Formula; Space group; System; Theory; Remark; Result; lab value
(11-20)-oriented RhCo surface; No. 166; 7.9 Å thick film; PBEsol; -; WF 4.49 eV; -
Al2PAs; No. 166; -; MACE-MPA-0 (machine-learned potential); -; E_form -0.28 eV per atom; -
InSbSeSTe; -; two-dimensional (2D) nanosheet; PBEsol; doubtful; ionization energy 5.76 eV; -
4H-ZnSe; P63mc; (10-10) surface, 10.4 Å film; HSE06@PBE; -; E_vac − E_CBM 3.82 eV; ZnSe (F-43m): electron affinity 4.09 eV (approximate value)
HfNbCN; P4/mmm; (110) surface, 6.7 Å film; PBE; -; density of states within about 0.2 eV of the Fermi energy 0.442 states/eV per atom; -
Si3N4; -; (0001)-cut slab, t ≈ 7 Å, outermost N atoms replaced with As; LDA; -; calculated minimum direct energy gap 1.223 eV; -
AgCuIn4; No. 97; -; r2SCAN; -; density of states within about 0.2 eV of the Fermi energy 0.371 states/eV per atom; -
Hf2Zr4Ni3Pt3Ge6; No. 115; -; PBE; doubtful: it includes the strain energy of another functional's geometry; E_form -0.87 eV per atom; -